Calculations on K substituting for Sr (site 1 of 2) in BaSr3Ti4O12 (space group P4/mmm) (1 in 6) with r²SCAN yield a ΔE_sub of 4.82 eV.